CaZnP in C2/m, #12, uniaxially strained by +3% along [010] / PET-MAD-S 1.6+D3(BJ) (machine-learned potential) (remark: without LO-TO splitting) / ω_max(Γ) 283 cm-1